Simulation summary

| crystal | space group | system | method | energy barrier for interstitial hydrogen migration in three dimensions from a machine-learned interatomic potential [eV] |
|---|---|---|---|---|
| tetragonal V2O5 | P4/n, No. 85 | ion: H, by: interstitial, directions: 3 | a learned potential (on structures that it relaxed and DFT didn't) | 0.27 |